Computed values

1. Ta-O bond-breaking step in wet etching of Ta$_{2}$O$_{5}$ (modeled by the TaO(OH)$_{2}$-OTaO(OH)$_{2}$ cluster) by liquid water, 3 further explicit waters, in pure water, hydrolysis: ωB97M-V/SMD//B3LYP-D4 (remark: this method missed its lab check; the metal has fewer neighbors than in many solids, so may react far more easily than its film; the metal may hold too few waters; ωB97M-V's barriers on metals are below measured ones; forms with a further bridge, which can be much lower, were left out) Δ‡G at 25 °C (greatest increase from the reactants or any preceding local minimum) 56.1 kJ/mol, base-10 logarithm of the per-bond Eyring rate (s⁻¹) in neat water at 25 °C 3.0